Compound & Symmetry & System & Theory & Remark & ⁹¹Zr Fermi contact term A_iso [MHz] \\
\hline
monoclinic zirconium(IV) oxide & P2₁/c, monoclinic & Cl_O-La_Zr associate, charge -1, spin 1/2, on the O site with 3 Zr at a mean 2.09 Å, about C1 symmetry, nucleus: Zr with 7 O at 2.05 to 2.28 Å, 5.57 Å from the atom with the most spin & DD-PBE0 on HSE06 geometries & hardly checked against measurements for such a metal; much of the isotropic part may be the PAW potential's error; the isotropic part is numerically unsure by about 3 MHz; the orbital term is left out, and may be large; the isotropic part lacks core polarization & -5.04 \\
hafnium zirconate (HfZrO₄) & Pc, monoclinic & La_Hf-W_Hf associate, polar orthorhombic phase, Hf and Zr in alternate (001) planes, charge -1, spin 1, about C1 symmetry, nucleus: Zr with 7 O at 2.01 to 2.34 Å, 3.44 Å from the atom with the most spin & PBEsol on HSE06 geometries & hardly checked against measurements for such a metal; the isotropic part is numerically unsure by about 3 MHz; the isotropic part lacks core polarization & -4.91 \\